Calculated properties

At the r2SCAN+rVV10 level, a surface Ru atom (bonded to 9 Ru, and to Cl of the adsorbate; level with the adsorbate-free surface's top heavy atom; one of 2 alike) beside intact adsorbed Si(nPr)Cl3 on clean Ru(0001) (coverage 0.99 per nm²) (remark: at best metastable, as a reacted form is lower) shows a shortest Ru–Ru bond length of 2.60 Å, a longest Ru–Ru bond length of 2.74 Å and a surface–adsorbate Ru–Cl bond length of 2.64 Å.